First-principles data

In₂Te₅ (diindium pentatelluride) (I4/m)
functional: DFT-PBEsol
compression modulus: 21 GPa

Ni-Fe compound Ni₃Fe (Pmmn)
functional: PW91
electronic density of states near the Fermi level (within about 0.2 eV): 0.856 states/eV per atom
spin polarization around the Fermi energy: -61.29 %
highest spin magnetic moment among all atomic sites: 2.732 Bohr magnetons
lab value: Ni3Fe (Cu3Au type (L1_2), Pm-3m): ordered moment 2.97 μB (for Fe, 298 K, neutron diffraction and magnetization)

Mo2TeSSe2, sheet
functional: DFT (LDA)
electron affinity χ: 4.1 eV

ordered Sn₀.₃Ge₀.₄Si₀.₃ (P1), neutral germanium vacancy defect (Vac_{Ge}) (next to 2 Ge, 1 Si and 1 Sn), 30-atom cell
functional: DFT-r2SCAN
remark: doubtful: a label or description may not fit the structure that was computed
calculated highest occupied to lowest unoccupied eigenvalue gap: 0.000 eV

rock-salt TiN (Fm-3m), (001) surface, 6.3 Å film
functional: DFT-PBEsol
nearest-neighbor distance averaged over all atoms: 2.041 Å
z_max − z_min of the slab's atomic positions: 4.346 Å
minimum distance between any two atoms: 1.974 Å

Hf-Sn compound HfSn₂ (P6₂22), (0001) face, 12.6 Å film
functional: DFT-PBEsol
electron work function: 4.1 eV

ferroelectric lithium niobate (R3c), (112̄0) face, 5.1 Å film
functional: GLLB-SC
calculated bandgap: 6.1 eV
lab value: bulk LiNbO3 (R3c): band gap 3.9 eV

LiCuHBr (R3m), (112̄0) face, 3.8 Å film
functional: DFT-PBE
z_max − z_min of the slab's atomic positions: 2.318 Å
minimum distance between any two atoms: 1.547 Å

Th-Ir-Ga compound ThIrGa (P31m), ruthenium-on-iridium substitution (Ru_{Ir}) (next to 3 Ga and 6 Th), 1 in 9
functional: PET-OMat-S (machine-learned potential)
substitution energy E_sub: 0.9 eV

ordered Hf₀.₅Zr₀.₅SeTe (P2/m)
functional: optB88-vdW
electronic density of states near the Fermi level (within about 0.4 eV): 0.224 states/eV per atom

Sn₂Si₃CGe₄ (Cm)
functional: DFT-PBE
minimum distance between any two atoms: 1.916 Å

Ga₆As₅Sb (R3)
functional: PET-OMAD-S (machine-learned potential)
c44: 29.19 GPa
isotropic Poisson ratio (VRH): 0.252
HV (empirical estimate): 5.334 GPa

tetragonal tungsten trioxide (P4/ncc), (100) face, 13.1 Å film
functional: DFT-PBEsol
E_vac − E_VBM: 8.6 eV

cobalt nickel silicide (Co₃NiSi₄) (R3), neutral nickel vacancy defect (Vac_{Ni}), 32-atom cell
functional: DFT-PBEsol
electronic density of states near the Fermi level (within about 0.4 eV): 0.347 states/eV per atom

hexagonal Na3P (P63/mmc), (0001) surface, 17.5 Å film
functional: DFT-PBEsol
calculated smallest direct gap: 0.480 eV

Si5C2Ge3 (I-4m2), (100) surface, 7.2 Å film
functional: DFT-PBEsol
nearest-neighbor distance averaged over all atoms: 2.131 Å
z_max − z_min of the slab's atomic positions: 7.115 Å
minimum distance between any two atoms: 1.833 Å

InGa2P3 (P63mc), (10-10) surface, 6.8 Å film
functional: DFT-r2SCAN
E_vac − E_VBM: 5.3 eV

Fe-Pt-Ni compound FePtNi₂ (Pmmm)
functional: SevenNet-l3i5 (machine-learned potential)
formation energy from the elements: -0.1 eV atom⁻¹

Bi₃SbTe₆ (Pm)
functional: DFT-r2SCAN
remark: doubtful: it includes the strain energy of another functional's geometry
E_mix (ref. Bi₂Te₃ and Sb₂Te₃, both R3̄m): 1.520 meV/atom

Al (aluminum), neutral oxygen interstitial defect (Oᵢ), 27-atom cell
functional: DFT-PBE
largest atomic shift in the host crystal: 0.135 Å

Cd₂AsBr (P3m1), (112̄0) face, 8.3 Å film
functional: PBE+D3(BJ)
E_vac − E_VBM: 4.9 eV

GeSi₂ (Imm2), (010) face, 17.7 Å film, hydrogen-capped
functional: DFT-PBE
electron affinity χ: 3.7 eV

magnesium tantalum niobium oxide (MgTaNbO₆) (P4̄2₁m), (101) face, 8.4 Å film
functional: DFT-HSE06
calculated smallest direct gap: 4.278 eV

ordered Sn₀.₂Ge₀.₈ (Imm2)
functional: DFT-PBE
electronic density of states near the Fermi level (within about 0.4 eV): 0.075 states/eV per atom

NbWTi2O8 (Cmmm), neutral O vacancy (next to 1 Nb, 1 Ti and 1 W), 24-atom cell, from the pure elements
functional: DFT-PBEsol
formation energy: 5.4 eV

ordered In₀.₅Al₀.₅P₀.₅Sb₀.₅ (R3m), (112̄0) face, 4.3 Å film
functional: PW91
remark: doubtful: it includes the strain energy of another functional's geometry
γ_surf: 0.5 J m-2

tantalum niobium carbide (TaNbC) (P3m1), neutral niobium vacancy defect (Vac_{Nb}), 27-atom cell
functional: DFT-PBE
electronic density of states near the Fermi level (within about 0.4 eV): 0.432 states/eV per atom

ordered CuIn₀.₅Al₀.₅O₂ (R3̄m), neutral aluminum antisite on the indium site (Al_{In}), 32-atom cell, from the pure elements
functional: MACE-MPA-0 (machine-learned potential)
formation energy: -4.0 eV

Sc3InN4 (R-3m)
functional: DFT-PBEsol
volume per atom: 12 Å3/atom

Cd4ZnS3Se2 (Imm2), (100) surface, 6.2 Å film
functional: DFT-r2SCAN
electron affinity χ: 3.9 eV

Fe-Co compound Fe₂Co (Cmme)
functional: PET-OMat-S (machine-learned potential)
volume per atom: 11 Å3/atom

ordered Sn₀.₄Ge₀.₆S₀.₄Te₀.₆ (Cm)
functional: HSE06@PBE
calculated bandgap: 0.4 eV